## ZnGa2S4 (space group Fd-3m)
GGA-PBEsol results
E_f: -0.67 eV/atom

## 2H α-In2Se3 (space group P63mc)
r2SCANh results
E_f: -0.72 eV/atom
experiment: In2Se3 (α): formation enthalpy -0.713 eV/atom (298.15 K, combustion calorimetry)

## WB6 (space group C2/m)
r2SCAN meta-GGA results
E_f: -0.07 eV/atom

## monoclinic BiSc₃Te₆ (space group Pm, no. 6)
r2SCAN+rVV10 results
E_f: -1.13 eV/atom